Simulation summary

ReSeBr3 [C2/m]
functional: r2SCAN+rVV10
ΔH$_f$: -0.38 eV/atom

monoclinic Li$_3$Al$_2$H$_8$(BH$_4$) [P2$_1$, no. 4]
functional: r2SCAN
electronic part of the relative permittivity at the r²SCAN level: 2.37

monoclinic Ca$_2$(OH)$_4$·3H$_2$O [C2, no. 5]
functional: r2SCAN
average volume per atom: 9.2 Å3/atom

URb<sub>2</sub>CsF<sub>7</sub> [P4/mbm]
functional: r2SCAN
average volume per atom: 20.8 Å3/atom

monoclinic BaCoS$_2$ [P2$_1$/m, no. 11]
functional: r2SCAN
net spin moment: 0.00 μ_B/atom

tetragonal CoRuO$_4$ [I4$_1$md, no. 109]
functional: r2SCAN
remark: the magnetic order is undecided
net spin moment: 0.13 μ_B/atom

rhombohedral MgVS$_2$ [R$\bar{3}$m, no. 166]
functional: r2SCAN
incompressibility: 87 GPa

Li4GeV2SiO10 [P-4m2]
functional: r2SCAN+U
average volume per atom: 10.3 Å3/atom

tetragonal CsAg$_2$P [I4$_1$/amd, no. 141]
functional: HSE06
average volume per atom: 34.4 Å3/atom

rhombohedral NiZrF$_6$ [R$\bar{3}$, no. 148]
functional: r2SCAN
average volume per atom: 14.3 Å3/atom

trigonal Cs$_2$CuSb [P3$_1$21, no. 152]
functional: HSEsol
calculated band-gap energy: 1.50 eV

tetragonal NiP [I4/mmm, no. 139], spin-restricted
functional: r2SCAN+rVV10
ΔH$_f$: -0.37 eV/atom

monoclinic LaFeRuO$_6$ [P2$_1$/m, no. 11]
functional: r2SCAN+U
ΔH$_f$: -1.99 eV/atom

tetragonal WSeBr$_4$ [I4, no. 79]
functional: HSE06
calculated smallest direct gap: 2.18 eV

tetragonal CoB [I4$_1$/amd, no. 141]
functional: PBE
net spin moment: 0.00 μ_B/atom

tetragonal CsVF$_4$ [P4/mbm, no. 127]
functional: r2SCAN+U
density: 4.35 g/cm³
energy above the convex hull of competing phases: -16 meV per atom

tetragonal ordered Cs$_{0.5}$Na$_{0.5}$H [P4/nmm, no. 129]
functional: an optimally tuned hybrid (PBE-based)
optimally tuned short-range exact-exchange fraction: 42.9 %
spread Ω of the Wannier function used in the optimal tuning: 2.38 Å²

beta-MoCl$_3$
functional: r2SCAN+rVV10
density: 3.71 g/cm³
energy above the convex hull of competing phases: -87 meV per atom
energy of cohesion: 3.75 eV/atom
lab value: MoCl3 (α, C2/m): density = 3.74 g/cm³

orthorhombic MoCoNi$_3$B$_5$ [Amm2, no. 38], spin-restricted
functional: r2SCAN
density: 7.59 g/cm³
energy of cohesion: 5.79 eV/atom
N(E$_F$): 0.316 per eV per atom

RbIrGe3 [I4mm]
functional: r2SCAN
net spin moment: 0.00 μ_B/atom

tetragonal BaLaScO$_4$ [P4/nmm, no. 129]
functional: r2SCAN
average volume per atom: 15.9 Å3/atom

tetragonal Eu$_4$MnS$_5$ [I4, no. 79]
functional: PBE
calculated band-gap energy: 0.00 eV

trigonal Rb$_2$PtC$_2$ [P$\bar{3}$m1, no. 164]
functional: HSE06
calculated smallest direct gap: 1.79 eV

SmIrIn5 [P4/mmm]
functional: r2SCAN
density: 9.36 g/cm³
energy above the convex hull of competing phases: -34 meV per atom
N(E$_F$): 0.28 per eV per atom

monoclinic Cs$_{12}$Ag$_6$F$_{19}$ [P2$_1$/m, no. 11]
functional: r2SCAN
calculated smallest direct gap: 1.07 eV

cubic Hg$_3$Se$_2$Cl$_2$ [I2$_1$3, no. 199]
functional: PBE
density: 6.72 g/cm³
energy above the convex hull of competing phases: -56 meV per atom
energy of cohesion: 1.70 eV/atom
lab value: density = 7.65 g/cm³ (cubic, X-ray density)

LiAlSiS4 [I-4]
functional: HSE06
ΔH$_f$: -1.12 eV/atom

tetragonal Rb$_3$NiF$_6$ [I4/m, no. 87]
functional: r2SCAN+U
remark: the magnetic order is undecided
maximum atomic magnetic moment μ$_{max}$: 0.90 μB
magnetization: 0.07 T
ferromagnetic stabilization energy relative to the lowest competing magnetic order: 0.0 meV per magnetic atom

hexagonal RbTiCl$_3$ [P6$_3$/mmc, no. 194]
functional: r2SCAN
net spin moment: 0.00 μ_B/atom

orthorhombic ZnMnO$_2$ [Pna2$_1$, no. 33]
functional: r2SCAN
net spin moment: 0.00 μ_B/atom

H-LaBO3 [P21/m]
functional: DD-r2SCANH with spin-orbit coupling
calculated band-gap energy: 7.74 eV

monoclinic Cd$_3$AsI$_3$ [Cm, no. 8], start: r²SCAN
functional: GW (G0W0@r2SCAN)
calculated band-gap energy: 2.01 eV